ScInTa2O8 [P2]; PBE; E_mix (ref. InTaO4 and ScTaO4, both P2/c): 4.494 meV atom⁻¹